Computed values

## MgRh6SiAs3 (P-6m2)
HSE06 results
elastic constant C33: 278.2 GPa
elastic constant C44: 65.60 GPa
Poisson's ratio (Hill average): 0.341

## Nb3Si2 (P4/mbm), Ca_Nb (6-fold site), 1 in 18
PBEsol results
density of states within about 0.4 eV of the Fermi level: 0.524 states/eV per atom

## Zr10Si7 (P-31m), neutral C interstitial, 34-atom cell, Si-rich
LDA results
remark: doubtful: it includes the strain energy of another functional's geometry
formation energy: -1.0 eV

## CaC2N2S2 (C2/c), Y substituting for Ca, 25% Y
BEEF-vdW results
remark: doubtful
net spin moment of the cell: 0.999 μB

## AgCu4Sn (F-43m), Pb_Sn, 1 in 4
LDA results
density of states within about 0.4 eV of the Fermi level: 0.369 states/eV per atom

## HfPTe (C2/m), neutral P interstitial, 30-atom cell
r2SCAN results
density of states within about 0.4 eV of the Fermi level: 0.230 states/eV per atom

## Al2B2P3Sb (R3m), (11-20) surface, 9.1 Å film
HSE06 results
ionization potential: 5.4 eV

## CoPt2Ni (R-3m), (11-20) slab, 6.7 Å film
HSE06 results
calculated band gap: 0.0 eV

## MgCu2Zn4 (I4/mmm), (101) surface, 7.7 Å film
HSE12s results
work function: 4.3 eV

## V4MnAl (P4/mmm), (110) surface, 8.4 Å film
HSE06 results
work function: 4.8 eV

## LaO (I-43m), (001) slab, 11.1 Å film
HSE06 results
remark: doubtful: it includes the strain energy of another functional's geometry
surface energy: 0.5 J/m2

## BaPtSnGe2 (I4mm)
vdW-DF3-opt2 results
density of states within about 0.4 eV of the Fermi level: 0.371 states/eV per atom

## Ti3Fe4Ga (P4/mmm), (110) surface, 8.2 Å film
PBEsol results
magnetic moment: 0.3 μB/atom

## HgTl (Pm-3m), (110) slab, 8.0 Å film
vdW-DF results
density of states within about 0.2 eV of the Fermi level: 0.617 states/eV per atom

## SnGeSi4N8 (Pm)
r2SCAN+rVV10 results
remark: doubtful
hole mass (harmonic mean over directions): 1.403 m_e

## trigonal GeSb4Te7, Pt_Ge, 1 in 4
vdW-DF3-opt1 results
substitution energy: 0.4 eV